Q: What does r2SCAN give for Cu7Ge3 (space group C2/m)?
A: The elastic shear modulus is 35 GPa and the modulus of elasticity is 97 GPa.

Task: estimate the r2SCAN result for CaNi2Si2 (space group No. 139).
Answer: net magnetic moment μ 0.0 Bohr magnetons per atom

Q: What does r2SCAN give for AgCuSiTe4Zn (space group No. 82)?
A: The cell volume per atom is 28 A^3/atom.

Task: estimate the at 0 K, r2SCAN result for GaLaOSe2 (space group No. 29).
Answer: largest component of the clamped Pockels tensor 1.57 pm/V, largest clamped electro-optic figure of merit n³r/ε with ε along the field 1.49 pm/V and maximum clamped electro-optic figure of merit n³r 25.0 pm/V